ScIr₆Si₄ (space group P6̄m2, hexagonal), neutral Ir-site vacancy (V_{Ir}) (4-fold site), 33-atom cell by DFT-r2SCAN → avg. 1NN radial relaxation around the defect (+ outward, − inward) -0.039 Å, largest atomic shift in the host crystal 0.095 Å